{"formula": "HgIn4P4S", "sg": "R3m", "case": "(11-20) face, film thickness 6.2 Å", "xc": "N12-SX", "CBM depth below vacuum [eV]": 4.1}
{"formula": "AlAs2Ga2P", "sg": "Imm2", "case": "(010) face, film thickness 5.9 Å", "xc": "HSE", "CBM depth below vacuum [eV]": 4.8}
{"formula": "CdMgTe5Zn3", "sg": "Cm", "case": "(010) face, film thickness 6.6 Å", "xc": "r²SCAN", "CBM depth below vacuum [eV]": 3.5}
{"formula": "antimony oxysulfide (Sb2OS2)", "sg": "Cmc21", "case": "(110) face, film thickness 14.8 Å", "xc": "mTASK", "CBM depth below vacuum [eV]": 3.4}
{"formula": "BiGaO3", "sg": "Pcca", "case": "(001) face, film thickness 14.9 Å", "xc": "r²SCAN", "CBM depth below vacuum [eV]": 2.5}
{"formula": "CdS3TeZn3", "sg": "Cm", "case": "(010) face, film thickness 5.9 Å", "xc": "GGA-PBEsol", "CBM depth below vacuum [eV]": 3.6}
{"formula": "CdFrP", "sg": "P4/nmm", "case": "(101) face, film thickness 8.0 Å", "xc": "N12-SX", "CBM depth below vacuum [eV]": 2.8}
{"formula": "SSe3Zn4", "sg": "P3m1", "case": "(11-20) face, film thickness 7.9 Å", "xc": "r²SCAN", "CBM depth below vacuum [eV]": 3.4}